Relaxed structures from a DFT study of O on As's site near the interface of Al2O3 on As-terminated In0.5Ga0.5As(001)

They can include metastable forms and reference structures, such as a clean host or a free molecule. Learned potentials proposed many of the starting structures, and made any amorphous part.

A periodic cell (Al58As55Ga24H4In24O82, net moment 1 μB), relaxed in HSE06:
247
Lattice="11.849 0 0 0 11.7451 0 -0.5169 -0.4714 31.2563" pbc="T T T"
As 0.925 0.791 0.239
As 7.919 2.09 0.242
As 4.136 4.739 0.213
As 8.098 7.766 0.285
As 10.65 4.874 0.404
H 5.24 5.768 0.402
As 0.657 6.539 0.495
As 3.453 9.367 0.651
As 9.556 9.724 0.679
In 11.804 2.813 1.59
In 5.779 8.754 1.584
Ga 2.638 11.498 1.61
In 5.699 2.966 1.694
Ga 8.471 0.03 1.781
Ga 2.614 5.758 1.903
Ga 8.999 5.963 1.873
In 11.678 8.649 1.881
As 4.089 1.333 3.029
As 10.055 1.432 3.096
As 7.367 4.444 3.114
As 4.181 7.219 3.198
As 1.389 4.202 3.337
As 1.375 10.164 3.308
As 7.2 10.211 3.269
As 10.128 7.328 3.518
Ga 8.666 2.867 4.584
In 11.551 11.667 4.643
In 5.573 -0.061 4.716
Ga 2.832 2.773 4.674
In 5.715 5.748 4.711
Ga 2.802 8.671 4.685
In 11.713 5.752 4.846
Ga 8.647 8.783 4.797
As 1.364 1.357 6.088
As 7.292 1.385 6.086
As 4.162 4.231 6.174
As 10.007 4.286 6.155
As 7.263 7.271 6.188
As 4.011 10.18 6.237
As 10.059 10.221 6.217
As 1.467 7.288 6.26
Ga 8.656 -0.062 7.591
In 11.643 2.825 7.58
Ga 2.796 5.715 7.634
Ga 8.698 5.819 7.615
In 5.714 2.755 7.663
In 5.677 8.733 7.675
In -0.019 8.93 7.717
Ga 2.461 11.551 7.671
O 1.08 10.608 8.607
As 10.088 1.319 9.043
As 4.056 1.227 9.075
As 1.405 4.261 9.073
As 7.343 4.282 9.087
As 4.134 7.171 9.101
As 10.152 7.302 9.068
As 7.337 10.187 9.083
In -0.024 11.51 10.275
Ga 2.797 2.785 10.523
Ga 8.735 2.791 10.512
In 11.632 5.707 10.543
Ga 8.727 8.708 10.542
In 5.723 -0.158 10.585
In 5.722 5.717 10.584
Ga 2.72 8.518 10.625
As 1.408 1.28 11.9
As 10.213 10.154 11.92
As 7.372 1.363 11.992
As 10.092 4.181 12.026
As 7.337 7.21 11.989
As 4.187 9.998 11.984
As 4.155 4.202 12.055
As 1.373 7.059 12.089
Ga 2.819 -0.2 13.289
Ga 8.833 -0.06 13.404
Ga 8.676 5.682 13.392
In -0.152 2.706 13.531
In 5.822 2.798 13.547
Ga 2.696 5.566 13.537
In -0.17 8.626 13.493
In 5.777 8.6 13.588
As 4.157 1.216 14.78
As 1.445 10.218 14.804
As 7.473 10.232 14.838
As 4.035 7.073 14.93
As 9.991 7.113 14.856
As 7.33 4.39 15.045
As 10.15 1.299 15.117
As 1.382 4.138 15.143
In 5.681 -0.238 16.315
Ga 8.81 8.747 16.301
Ga 2.875 8.83 16.257
Ga 2.793 2.454 16.43
Ga 8.723 2.902 16.448
In 11.543 5.743 16.454
In 5.54 5.691 16.579
In -0.061 11.48 16.596
As 0.768 7.939 17.467
As 6.602 7.956 17.499
H 8.453 0.307 17.734
As 7.339 1.338 17.749
As 2.147 0.509 17.802
As 4.57 3.482 17.764
As 4.705 9.591 17.825
As 10.673 9.432 17.899
As 9.998 4.499 18.238
H 1.09 7.636 18.916
Al 3.016 3.95 19.445
O 9.62 -0.246 19.74
O 1.417 4.661 19.755
O 6.887 5.903 19.829
Al -0.157 3.744 19.863
Al 6.925 7.847 19.901
O 0.004 1.956 19.959
Al 8.643 5.713 19.972
Al 1.574 1.042 20.083
Al 7.474 1.739 20.181
O 6.949 9.619 20.186
O 4.537 0.353 20.319
O 8.783 7.487 20.398
Al 10.41 1.049 20.501
O 9.139 2.332 20.521
Al 8.344 10.671 20.51
O 3.831 5.168 20.556
Al 5.643 10.827 20.632
O 2.753 2.492 20.654
O 6.112 2.789 20.707
Al 4.511 1.967 20.751
O 7.141 0.167 20.946
Al 5.483 5.753 20.876
Al 2.14 5.841 21.044
O 5.459 7.519 21.085
O 1.128 -0.121 21.292
O 2.643 7.521 21.411
O 11.157 3.863 21.589
O 8.753 4.959 21.601
O 0.402 6.384 21.603
Al 9.841 8.249 21.664
O -0.308 8.883 21.853
O 9.138 9.878 21.878
Al 9.344 3.322 22.013
Al 4.151 8.322 22.013
O 4.745 10.04 22.019
O 10.502 0.744 22.281
O 6.251 5.128 22.401
Al 1.088 7.85 22.39
Al 0.641 10.398 22.374
O 4.425 2.658 22.492
Al 6.189 3.326 22.459
O 2.003 4.762 22.497
Al 0.203 4.98 22.63
O 7.805 2.555 22.652
Al 2.724 3.195 22.731
Al 7.932 5.89 22.919
O 9.267 7.171 22.987
O 1.928 9.398 23.033
Al 9.73 10.852 23.226
Al 11.425 1.847 23.327
O 1.248 2.432 23.3
Al 4.795 10.981 23.584
O 10.114 3.002 23.669
O 4.107 7.728 23.719
O 5.897 0.75 23.756
O 11.403 10.729 23.827
O 8.471 0.026 24.023
Al 7.476 1.488 24.021
O 3.544 0.517 24.119
O 1.243 7.295 24.087
O 7.085 7.037 24.245
O 6.124 3.157 24.312
O -0.395 5.17 24.317
Al 4.642 1.945 24.435
O 8.325 4.854 24.383
O 6.127 10.009 24.377
O 9.037 9.438 24.52
O 3.229 3.298 24.607
Al 8.799 7.717 24.624
Al 2.58 8.57 24.56
Al 5.388 7.183 24.79
Al 9.968 4.287 24.894
O 3.763 9.972 24.852
O -0.013 1.398 24.999
Al 7.706 10.451 24.962
Al 6.681 4.644 25.096
Al 1.536 2.392 25.201
O 5.106 5.478 25.26
Al 0.823 6.087 25.323
Al -0.126 -0.28 25.401
Al 3.024 -0.293 25.672
O 7.898 1.671 25.812
Al 3.595 4.612 25.805
O 2.478 5.903 25.944
O 1.357 10.747 25.946
O 9.575 6.991 25.96
Al 5.315 9.846 25.996
O 0.994 3.685 26.233
O 2.465 1.306 26.277
O 4.941 1.982 26.259
O 5.324 8.089 26.321
O 2.226 8.439 26.315
O 9.864 3.455 26.447
O 10.334 0.057 26.492
Al 9.521 1.672 26.612
O 7.106 10.251 26.597
O 6.819 4.11 26.747
Al 6.555 2.347 26.756
O 0.301 6.709 26.907
O 4.414 11.112 26.878
Al 10.594 7.553 27.244
O 11.148 9.254 27.272
Al 1.14 9.557 27.346
O 3.509 3.859 27.45
Al 3.499 2.04 27.532
Al 2.15 6.987 27.473
Al 1.11 3.661 27.971
Al 10.631 10.829 27.995
Al 5.205 7.62 28.057
Al 9.691 3.716 28.302
Al 6.755 4.851 28.349
O 3.833 6.529 28.253
Al 7.688 10.026 28.261
O 9.372 1.944 28.377
O 6.896 2.033 28.42
O 6.588 6.585 28.438
O 8.395 8.475 28.398
O 0.468 11.124 28.392
O 1.854 2.133 28.61
Al 4.75 11.225 28.642
O 11.354 4.107 28.674
O 1.683 5.29 28.704
O 1.786 8.452 28.657
O 9.047 11.126 28.712
O 8.461 4.918 28.761
O 10.338 6.76 28.831
O 4.706 9.161 28.787
O 4.453 1.342 28.894
Al 3.613 4.893 28.974
O 6.545 11.182 29.009
Al 8.436 6.868 29.106
Al 7.991 0.814 29.205
O 5.42 4.101 29.215
O 2.982 11.045 29.193
Al -0.09 5.733 29.345
Al 1.556 0.466 29.355
Al 3.064 9.282 29.591
Al 5.667 2.358 29.692
H 9.425 9.5 30.504

A periodic cell (Al116As111Ga48H8In48O163, charge +1), relaxed in HSE06:
494
Lattice="11.849 11.7451 0 -11.849 11.7451 0 -0.5169 -0.4714 31.2563" pbc="T T T"
As 4.14 4.747 0.207
As -10.917 12.512 0.239
As 0.925 12.486 0.226
As -3.925 13.816 0.24
As 4.151 16.478 0.211
As -3.728 7.737 0.284
As 7.933 13.809 0.25
As -3.748 19.496 0.282
As -1.208 4.845 0.404
H 5.238 5.783 0.395
As -1.202 16.615 0.399
H 5.251 17.512 0.398
As 0.655 6.511 0.486
As 0.669 18.273 0.495
As -8.383 9.37 0.643
As 3.448 9.366 0.635
As -2.255 9.698 0.648
As 9.567 9.71 0.676
In 5.777 8.744 1.548
In -0.047 14.525 1.536
In -0.051 2.785 1.59
In -6.055 8.727 1.553
Ga -9.192 11.497 1.61
Ga 2.651 11.49 1.614
Ga -3.341 11.755 1.74
In -6.14 14.718 1.659
In 5.723 14.703 1.677
Ga 8.487 11.761 1.788
Ga 2.609 5.743 1.901
Ga -2.839 5.937 1.886
In -0.147 8.628 1.866
Ga 2.625 17.482 1.904
Ga -2.854 17.698 1.874
In -0.162 20.38 1.873
As -7.741 13.093 3.01
As 4.108 13.076 3.023
As -4.471 4.417 3.125
As 10.074 13.149 3.124
As -1.789 13.176 3.072
As -4.488 16.177 3.107
As 4.17 7.222 3.18
As -4.604 10.185 3.215
As 4.191 18.953 3.187
As 1.398 4.174 3.335
As 1.382 10.149 3.305
As 7.184 10.197 3.25
As 1.406 15.875 3.287
As 1.391 21.89 3.297
As -1.696 7.316 3.514
As -1.722 19.069 3.511
In -6.21 11.683 4.624
In -0.292 11.67 4.61
Ga -3.179 14.601 4.572
Ga 8.681 14.588 4.601
In 5.699 5.746 4.68
Ga 2.801 8.659 4.689
In 11.583 11.625 4.661
In 5.578 11.678 4.709
Ga -9.013 14.494 4.684
Ga 2.845 14.492 4.68
In -0.137 17.421 4.748
In 5.72 17.477 4.699
Ga 2.799 20.394 4.68
In -0.127 5.726 4.837
Ga -3.189 8.765 4.777
Ga 8.624 8.777 4.773
As -7.721 10.169 6.136
As -10.429 13.036 6.122
As -4.555 13.128 6.063
As 1.362 13.074 6.095
As 7.302 13.103 6.098
As -1.852 16.032 6.133
As 4.162 4.239 6.168
As -1.812 4.254 6.171
As -4.554 7.239 6.17
As 7.249 7.251 6.169
As -1.806 10.249 6.188
As 3.999 10.185 6.24
As 10.036 10.196 6.203
As 4.17 15.965 6.171
As 1.445 18.932 6.169
As 1.462 7.279 6.267
In -0.205 14.583 7.549
In -0.175 2.77 7.584
Ga 2.768 5.688 7.634
Ga -3.131 5.797 7.612
In -6.132 8.717 7.634
In 5.7 8.758 7.639
Ga -9.089 11.589 7.633
Ga -3.206 11.691 7.586
Ga 8.672 11.667 7.613
In -6.103 14.531 7.639
Ga -3.192 17.53 7.609
Ga 2.787 17.456 7.614
In -0.187 20.413 7.604
In -0.064 8.939 7.664
Ga 2.436 11.525 7.703
In 5.717 14.488 7.656
O 1.073 10.555 8.664
As -1.776 13.097 9.017
As 1.408 4.235 9.081
As -4.52 4.293 9.083
As 4.175 7.152 9.07
As -1.694 7.312 9.066
As -10.445 10.121 9.1
As -4.504 10.18 9.075
As 7.34 10.176 9.093
As 4.039 12.973 9.082
As -7.695 13.05 9.101
As 10.068 13.086 9.073
As -4.502 16.012 9.086
As 1.402 16.001 9.063
As 4.14 18.936 9.063
As -1.801 18.961 9.086
In -0.068 11.55 10.264
In -0.194 -0.137 10.542
Ga -3.135 2.821 10.521
In -0.229 5.687 10.508
Ga -3.127 8.709 10.546
Ga -3.103 14.548 10.53
Ga 2.792 14.543 10.53
In -0.216 17.451 10.529
Ga 2.773 20.365 10.546
Ga 2.79 2.782 10.554
Ga 8.702 8.704 10.572
In -6.084 11.601 10.588
In 5.743 11.616 10.559
In -6.097 17.429 10.601
In 5.71 17.487 10.557
Ga 3.088 8.233 10.926
As -1.642 10.166 11.913
As 1.397 13.028 11.893
As -1.767 4.212 12.039
As -4.528 7.225 11.985
As 4.226 10.05 12.036
As -7.658 10.054 11.985
As 10.081 10.167 12.045
As -10.466 13.111 11.998
As -4.457 13.118 12.005
As 7.349 13.135 12.005
As -1.75 15.947 12.036
As 4.134 15.992 12.041
As 1.367 18.905 11.997
As -4.528 18.952 12.02
As 4.154 4.21 12.074
As 1.346 7.042 12.103
Ga -9.046 11.582 13.312
Ga 2.775 11.569 13.327
Ga -3.191 5.707 13.399
Ga -3.007 11.704 13.425
Ga -3.171 17.432 13.419
In -0.18 8.664 13.504
Ga 8.754 11.72 13.482
In -0.154 14.467 13.533
In 5.792 14.583 13.537
Ga 2.679 17.409 13.481
In -0.18 20.395 13.492
In -0.169 2.778 13.596
Ga 2.713 5.569 13.58
In -6.084 8.635 13.568
In 5.801 8.601 13.647
In -6.017 14.547 13.558
As -10.422 10.238 14.809
As -4.383 10.245 14.833
As 1.432 10.22 14.832
As -7.683 12.978 14.795
As 4.145 12.989 14.779
As -1.859 7.135 14.853
As 7.417 10.269 14.914
As -1.862 18.883 14.862
As 4.024 18.869 14.913
As -4.537 4.409 15.041
As 4.03 7.096 14.959
As -1.721 1.331 15.14
As -1.691 13.062 15.125
As 1.383 15.946 15.088
As -4.521 16.14 15.058
As 1.384 4.183 15.186
Ga -3.052 8.762 16.301
Ga 2.858 8.84 16.297
Ga 8.798 8.762 16.317
Ga -8.985 8.863 16.265
In -6.161 11.526 16.329
In 5.616 11.542 16.379
Ga -9.04 14.219 16.447
Ga 2.784 14.267 16.407
Ga -3.151 2.928 16.466
In -0.32 5.78 16.483
Ga -3.12 14.663 16.466
In -0.31 17.508 16.454
In 5.54 5.696 16.592
In -11.928 11.5 16.604
In -0.075 11.504 16.617
In 5.519 17.47 16.553
As -5.255 7.972 17.496
As 0.745 7.973 17.496
As 6.587 7.965 17.512
As 0.759 19.707 17.471
H -3.387 12.065 17.741
H 8.419 12.075 17.737
As 4.568 15.273 17.738
As -7.141 9.602 17.826
As -9.716 12.269 17.793
As 2.137 12.308 17.774
As -4.502 13.095 17.759
As 7.31 13.112 17.766
As -7.262 15.241 17.775
As -1.199 9.458 17.91
As 4.692 9.58 17.861
As -1.185 21.192 17.91
As -1.859 4.508 18.244
As -1.845 16.254 18.241
H 1.061 7.676 18.946
H 1.077 19.405 18.92
Al 3.017 3.952 19.447
Al 3.019 15.699 19.439
O -2.232 11.507 19.741
O 9.612 11.508 19.733
O 1.416 4.665 19.752
O -4.966 5.909 19.823
O 1.419 16.41 19.755
O -4.963 17.651 19.828
Al -0.158 3.749 19.864
Al 6.924 7.85 19.911
Al -4.928 7.852 19.9
Al -0.154 15.494 19.866
O -0.001 1.962 19.956
Al -3.212 5.719 19.974
O 0.003 13.708 19.957
Al -3.207 17.462 19.974
Al -10.279 12.794 20.078
Al 1.574 12.796 20.07
O -4.901 9.625 20.182
O 6.948 9.623 20.188
Al -4.375 13.489 20.193
Al 7.464 13.493 20.197
O -7.309 12.099 20.311
O 4.536 12.094 20.315
O -3.07 7.493 20.395
O -3.068 19.236 20.398
Al -1.445 1.055 20.497
O -2.715 2.339 20.518
Al -3.505 10.675 20.512
Al 8.342 10.677 20.511
Al -1.439 12.8 20.502
O -2.709 14.084 20.521
O 3.829 5.17 20.559
Al -6.204 10.831 20.635
Al 5.643 10.827 20.64
O -9.095 14.237 20.64
O 2.759 14.235 20.627
O 3.831 16.913 20.557
O -5.743 14.536 20.71
O 6.093 14.536 20.712
Al -7.343 13.71 20.757
Al 4.5 13.701 20.773
Al -6.368 5.757 20.874
Al 5.482 5.754 20.878
Al 2.139 5.843 21.045
O -4.707 11.914 20.952
O 7.138 11.915 20.953
Al 2.141 17.587 21.044
O -6.393 7.523 21.081
O 5.459 7.52 21.088
O -10.722 11.626 21.283
O 1.131 11.623 21.271
O 2.641 7.522 21.407
O 2.642 19.267 21.408
O -0.697 3.868 21.588
O -3.103 4.963 21.6
O 0.4 6.387 21.599
O -0.691 15.612 21.591
O -3.096 16.708 21.601
O 0.402 18.132 21.601
Al -2.008 8.251 21.662
Al -2.007 19.997 21.663
O -0.308 8.886 21.845
O -0.307 20.631 21.848
O -2.712 9.88 21.876
O 9.139 9.882 21.874
Al -2.509 3.327 22.012
Al -7.701 8.325 22.011
Al 4.147 8.323 22.011
O -7.105 10.042 22.017
O 4.743 10.04 22.021
Al -2.505 15.072 22.015
O -1.35 0.748 22.276
O -1.344 12.494 22.28
O -5.604 5.131 22.399
Al 1.086 7.853 22.385
Al 0.644 10.402 22.362
O -5.599 16.874 22.402
Al 1.088 19.598 22.386
Al 0.643 22.146 22.368
O 1.997 4.763 22.498
O -7.431 14.404 22.493
O 4.412 14.402 22.501
Al -5.663 15.073 22.459
Al 6.18 15.077 22.461
O 2 16.512 22.502
Al 0.198 4.986 22.629
O -4.046 14.301 22.647
O 7.797 14.301 22.643
Al 0.2 16.733 22.631
Al 2.722 3.201 22.745
Al 2.724 14.955 22.764
Al -3.922 5.895 22.92
Al -3.918 17.639 22.919
O -2.58 7.171 22.984
O -9.919 9.4 23.028
O 1.928 9.4 23.026
O -2.579 18.918 22.985
Al -2.117 10.852 23.224
Al 9.731 10.855 23.223
Al -0.429 1.849 23.326
O 1.246 2.43 23.301
Al -0.426 13.596 23.33
O 1.249 14.177 23.308
Al -7.054 10.981 23.583
Al 4.794 10.98 23.586
O -1.741 3.004 23.667
O -7.742 7.728 23.716
O 4.105 7.727 23.716
O -5.953 12.496 23.748
O -1.736 14.751 23.67
O -0.442 10.731 23.818
O 5.895 12.495 23.751
O -0.443 22.478 23.82
O -3.377 11.771 24.018
O 8.471 11.773 24.018
Al -4.373 13.231 24.015
Al 7.474 13.233 24.016
O 1.24 7.297 24.083
O -8.305 12.262 24.117
O 3.544 12.262 24.121
O 1.242 19.044 24.085
O -4.763 7.044 24.238
O -4.763 18.786 24.241
O -0.398 5.171 24.315
O -5.728 14.902 24.31
O 6.12 14.901 24.311
O -0.395 16.918 24.319
O -3.529 4.855 24.383
O -5.721 10.012 24.374
O 6.129 10.011 24.375
Al -7.207 13.688 24.433
Al 4.642 13.686 24.44
O -3.525 16.601 24.382
O -2.807 9.44 24.517
O 9.041 9.441 24.516
O 3.227 3.298 24.608
Al -3.049 7.718 24.62
Al -9.268 8.572 24.556
Al 2.579 8.571 24.554
O 3.229 15.045 24.618
Al -3.048 19.464 24.623
Al -6.46 7.184 24.786
Al 5.388 7.184 24.785
O -8.086 9.971 24.848
O 3.764 9.97 24.85
Al -1.885 4.29 24.893
Al -1.882 16.037 24.895
O -0.022 1.4 25
Al -4.141 10.451 24.959
Al 7.709 10.453 24.959
O -0.019 13.143 25.002
Al -5.17 4.639 25.1
Al -5.17 16.389 25.094
Al 1.53 2.39 25.202
Al 1.531 14.132 25.211
O 5.106 5.479 25.257
Al 0.821 6.088 25.318
O 5.109 17.224 25.262
Al 0.822 17.839 25.322
Al -11.976 11.464 25.396
Al -0.127 11.461 25.395
Al 3.024 11.449 25.672
Al -8.826 11.451 25.668
Al 3.596 4.613 25.802
O -3.95 13.416 25.806
O 7.898 13.414 25.809
Al 3.598 16.36 25.811
O 2.477 5.902 25.939
O -10.493 10.746 25.941
O 1.356 10.744 25.938
O 2.477 17.647 25.944
O -2.275 6.987 25.955
Al -6.533 9.845 25.992
Al 5.318 9.845 25.992
O -2.272 18.736 25.958
O 0.99 3.683 26.232
O 0.991 15.424 26.241
O -6.524 8.088 26.317
O 5.326 8.088 26.316
O 2.224 8.437 26.309
O -9.387 13.049 26.275
O 2.465 13.047 26.281
O -6.908 13.724 26.256
O 4.944 13.722 26.262
O 2.226 20.184 26.312
O -1.986 3.453 26.444
O -1.985 15.199 26.445
O -1.52 11.795 26.484
O 10.332 11.796 26.487
Al -2.325 1.669 26.604
O -4.741 10.248 26.594
O 7.11 10.248 26.594
Al -2.325 13.414 26.603
Al -5.294 14.091 26.749
O 6.817 15.849 26.749
O -5.032 15.853 26.743
Al 6.557 14.086 26.759
O 0.301 6.704 26.907
O -7.434 11.111 26.873
O 4.418 11.11 26.874
O 0.303 18.453 26.911
Al -1.256 7.549 27.238
Al -1.255 19.297 27.244
O -0.703 9.25 27.265
Al 1.137 9.553 27.337
O -0.7 20.997 27.27
Al 1.14 21.302 27.342
O 3.509 3.856 27.445
Al 2.152 6.987 27.465
Al -8.35 13.783 27.527
Al 3.501 13.782 27.534
O 3.513 15.601 27.452
Al 2.152 18.735 27.47
Al 1.109 3.656 27.969
Al -1.221 10.825 27.986
Al 10.632 10.827 27.99
Al 1.108 15.4 27.977
Al -6.641 7.617 28.051
Al 5.208 7.617 28.05
O 3.834 6.528 28.247
Al -2.157 3.711 28.298
Al -5.093 4.846 28.348
Al -4.161 10.021 28.257
Al 7.691 10.021 28.257
Al -2.158 15.457 28.297
Al -5.095 16.593 28.344
O 3.833 18.273 28.251
O -2.475 1.938 28.371
O -5.262 6.58 28.435
O 6.588 6.582 28.435
O -3.458 8.469 28.397
O 8.397 8.469 28.395
O -11.38 11.124 28.387
O 0.467 11.121 28.378
O -2.476 13.683 28.37
O -4.951 13.777 28.414
O 6.899 13.775 28.425
O 1.855 2.13 28.61
O 1.784 8.448 28.65
Al -7.097 11.223 28.636
Al 4.754 11.221 28.637
O 1.855 13.873 28.615
O -0.494 4.104 28.673
O 1.686 5.286 28.699
O -2.801 11.12 28.709
O 9.051 11.12 28.712
O -0.496 15.848 28.678
O 1.685 17.027 28.708
O 1.788 20.196 28.654
O -3.386 4.914 28.757
O -1.509 6.758 28.825
O -7.139 9.159 28.781
O 4.709 9.158 28.782
O -3.388 16.659 28.756
O -1.509 18.502 28.831
O -7.397 13.085 28.889
O 4.455 13.083 28.895
Al 3.613 4.892 28.965
O -5.302 11.182 29.003
O 6.549 11.178 29.005
Al 3.613 16.636 28.972
Al -3.411 6.859 29.098
Al -3.412 18.605 29.099
O -8.866 11.043 29.186
O 2.983 11.041 29.181
Al -3.857 12.555 29.192
Al 7.994 12.552 29.199
O -6.429 15.843 29.211
O 5.423 15.841 29.217
Al -0.082 5.735 29.326
Al -10.292 12.207 29.349
Al 1.556 12.201 29.344
Al -0.087 17.476 29.34
Al -8.781 9.281 29.582
Al 3.064 9.28 29.577
Al -6.182 14.1 29.681
Al 5.667 14.099 29.692
H -2.378 9.442 30.469
H 9.419 9.498 30.499
